First-principles data

At the DFT (r2SCAN) level, the zirconium nickel germanide ZrNi₁₅Ge₄ in P4/mmm, no. 123 shows a field gradient Vzz (Zr) of 1.90 ×10²¹ V/m², a field gradient's asymmetry (Zr) of 0.00, a quadrupole coupling size (Zr) of 8.09 MHz and a highest NQR line (Zr) of 2.43 MHz.